* NdO(OH) [P21, No. 4]: HSE06 (remark: 4f levels left out) calculated band gap 5.6 eV
* Ti2VSb [Ama2, No. 40]: r2SCAN largest atomic moment 1.44 μB, magnetisation 0.00 T, size of the spin polarisation at Fermi level 0.0 %, lead of parallel spins over the best other order -7 meV per magnetic atom
* SrPbBr4 [P-1, No. 2]: r2SCAN electronic permittivity by r2SCAN 4.01
* CsAlF4 [P-62m, No. 189]: r2SCAN bulk modulus 39 GPa
* YbMgIn [P-62m, No. 189]: r2SCAN density 6.62 g/cm³, energy above competing phases -19 meV/atom, cohesive energy 2.48 eV/atom, states at Fermi level 1.07 per eV per atom
* HfZrBr4 [Pmn21]: r2SCAN+rVV10 density 6.38 g/cm³, energy above competing phases 30 meV/atom, cohesive energy 4.51 eV/atom
* Rb3KNa2P2 [P-3m1, No. 164]: a fit to the RPA's screening (on r2SCAN's bands) inverse range of the screening 1.05 Å⁻¹
* LiLa2RuO6 [P21/c, No. 14]: PBEsol magnetic moment 0.0 μB/atom
* RaVN2F4 [I-4m2, No. 119]: HSE06 volume 16 Å³/atom
* AsCl9 [C2/c, No. 15]: r2SCAN+D3 density 2.17 g/cm³
* Li4CoSnO6 [C2], double counting: following, kelvin: 600: PBEsol+DMFT at 600 K, paramagnetic gap of the paramagnet by DMFT 0.8 eV, paramagnet's largest lasting local moment along one axis by DMFT 1.0 μB, largest instantaneous local moment along one axis by DMFT 1.56 μB
* ordered Cs0.5Rb0.5Au [Fm-3m, No. 225]: r2SCAN+rVV10 shear modulus 9 GPa, Young's modulus 23 GPa